Q: What does r2SCAN give for Tl2MgF4 (No. 139)?
A: The shortest Mg–F bond length is 1.98 Å and the shortest Tl–F bond length is 2.83 Å.

Task: estimate the r2SCAN result for U2Ru3Si5 (C2/c).
Answer: V/N 16.4 Å³/atom